Task: estimate the HSE06 ΔSCF on r2SCAN geometries result for a hydrogen interstitial next to a substitutional tin dopant in diamond cubic elemental silicon (space group #227) (charge +1, atom: Sn with 1 H at 1.85 Å and 3 Si at 2.50 to 2.52 Å, part of the defect) (remark: such values missed their lab check, which had only other elements; one k-point can split like atoms by about 0.3 eV).
Answer: Sn 3d XPS chemical shift vs. Sn on the Si site (q = 0) 1.08 eV

Task: estimate the PBEsol ΔSCF on r2SCAN geometries result for Ca on Sn's site in rutile SnO2 (space group P42/mnm) (charge -2, atom: Sn with 6 O at 1.99 to 2.09 Å, 3.2 Å from the defect) (remark: such values missed their lab check, which had only other elements).
Answer: Sn 3d core-level shift (CLS) referenced to the ideal bulk crystal -0.97 eV

Q: What does r2SCAN ΔSCF give for a fluorine interstitial next to substitutional tin on the hafnium site in m-hafnium dioxide (charge -1, atom: Sn with 7 O at 2.01 to 2.43 Å, part of the defect) (remark: such values missed their lab check, which had only other elements)?
A: The Sn 3d XPS chemical shift vs. Sn on the Hf site (q = 0) is -0.29 eV, the initial-state term of ΔEB(Sn 3d) (reference: Sn on the Hf site, defect charge 0) is -0.31 eV and the Sn 3d XPS shift due to final-state effects (referenced to tin substituting for hafnium in the 0 charge state) is 0.02 eV.

Q: What does PBEsol ΔSCF on r2SCAN geometries give for a vacancy on the indium sublattice next to substitutional tin on the indium site in cubic indium sesquioxide (charge -2, on the In site with 6 O at 2.18 Å and the In site with 6 O at 2.13 to 2.23 Å, atom: Sn with 6 O at 2.01 to 2.20 Å, part of the defect) (remark: such values missed their lab check, which had only other elements)?
A: The Sn 3d XPS chemical shift vs. Sn on the In site (q = +1) is -1.11 eV.

Q: What does r2SCAN ΔSCF give for Al on Ga's site next to Sn on Ga's site in InGaZnO4 (space group P2/m) (Ga and Zn ordered in rows, charge +1, atom: Sn with 5 O at 1.98 to 2.12 Å, part of the defect) (remark: such values missed their lab check, which had only other elements)?
A: The Sn 3d XPS chemical shift vs. Sn on the Ga site (q = +1) is 0.02 eV, the initial-state term of ΔEB(Sn 3d) (reference: Sn on the Ga site, defect charge +1) is 0.01 eV and the Sn 3d XPS shift due to final-state effects (referenced to tin substituting for gallium in the +1 charge state) is 0.01 eV.

Q: What does r2SCAN ΔSCF give for an oxygen divacancy in tetragonal tin(II) oxide (charge 0, atom: Sn with 2 O at 2.30 to 2.33 Å, 2.1 Å from the defect) (remark: such values missed their lab check, which had only other elements; less sure, as charge may have moved towards the hole)?
A: The Sn 3d core-level shift (CLS) referenced to the ideal bulk crystal is -0.89 eV and the ΔEB(Sn 3d) due to final-state effects (vs. the pristine host) is -0.69 eV.

Task: estimate the HSE06 ΔSCF on r2SCAN geometries result for substitutional tin on the silicon site next to substitutional phosphorus on the silicon site in α-quartz silicon(IV) oxide (charge +1, atom: Sn with 4 O at 1.90 to 1.98 Å, part of the defect) (remark: such values missed their lab check, which had only other elements).
Answer: Sn 3d XPS chemical shift vs. Sn on the Si site (q = 0) 1.26 eV

Q: What does HSE06 ΔSCF on r2SCAN geometries give for substitutional tin on the gallium site next to substitutional fluorine on the nitrogen site in hexagonal gallium mononitride (charge +1, atom: Sn with 3 N at 2.12 Å and 1 F at 2.75 Å, part of the defect) (remark: such values missed their lab check, which had only other elements)?
A: The Sn 3d XPS chemical shift vs. Sn on the Ga site (q = +1) is -1.13 eV.